Computed values

- the gas-phase dissociative ionization e⁻ + AsO2Cl → AsO2⁺ + Cl + 2 e⁻: CCSD(T)//ωB97X-D3(BJ) (remark: not checked against measurements) thermodynamic threshold (T = 0 K) 13.31 eV
- orthorhombic palladium monosilicide (space group Pnma, #62), 0.2 at.% Si-rich: r2SCAN + dilute-defect thermodynamics (remark: this method missed its lab check on diffusion in compounds; a lower path may exist) E_a = E_f + E_m for diffusion along [010] mediated by Si antisite-vacancy pairs at 300 °C, effective value 1.16 eV, effective activation energy for divacancy-mediated diffusion along the b axis at 300 °C (formation + migration) 2.35 eV